At the r²SCAN+SOC level, AuSnBi [I4mm] (at the lattice parameters of AgSnBi) (remark: doubtful) shows an electronic DOS in a window of about ±0.2 eV centered on the Fermi energy of 0.464 states/eV per atom and a Fermi velocity averaged over the Fermi surface of 7.221 10⁵ m/s.
According to LAK, InSc2CSn [P4/mmm] (at the lattice parameters of AgSc2CSn) has an electronic DOS in a window of about ±0.2 eV centered on the Fermi energy of 0.356 states/eV per atom.
At the TM level, In2GaTe2S [P4mm] (at p = 3 GPa) shows a reflectivity at 589 nm of 39.09 %, a 589 nm refractive index of 2.942, a 589 nm extinction coefficient of 1.944, a 193 nm refractive index of 1.001 and a 193 nm extinction coefficient of 2.196.
According to PBEsol+DMFT, Ca2Co3Zn [R-3m] (at the lattice parameters of Ca2Rh3Zn) has a calculated E_gap of 0.00 eV.